Calculated properties

At the WC level, NiSiGe (F-43m) shows a density of states within about 0.2 eV of the Fermi level of 0.331 states/eV per atom and a mean Fermi velocity of 7.475 10⁵ m/s. According to DFT-PBEsol, ordered Zn0.5Cd0.25Hg0.25S0.75Se0.25 (Amm2) has a bulk modulus of 66 GPa. At the r²SCAN+rVV10 level, Sr2AgAuPd2Si4 (C222) shows a volume of 19.0 Å³/atom. At the hybrid DFT (HSE06) level, CsAgPo (P4/nmm) ((001) plane strained biaxially by +2%) shows a volume of 39.6 Å³/atom.